Simulation summary

r2SCAN with HSE06 band edges run on LiNbO3-type ZnSnO₃ [R3c], V(O), defect formation energy minimized over growth conditions finished: defect formation energy at the valence band maximum (q = +2) = -3.50 eV, defect formation energy at the valence band maximum (q = 0) = 1.53 eV
r2SCAN with HSE06 band edges run on Pb₅ZrTi₄O₁₅ [Cmm2], V(O), 2b site (0, 0.5, 0.89), under growth conditions most favorable to the defect (remark: further charges may be stable) finished: formation energy with the Fermi level at midgap = 1.42 eV
r2SCAN run on Ag₂Mg₂SeO₆ [C2/m], (010) surface plane, outermost layer AgMg, subsurface 2 O, from the bulk band edges finished: ionisation energy = 4.32 eV
r2SCAN run on SrGeO₃ [P1̄], neutral V(O), O-rich chemical potentials, position 2i, (x, y, z) = (0.04, 0.41, 0.4) finished: formation energy of the unrelaxed defect = 4.20 eV, total moment difference (final − initial) = 0.0 μB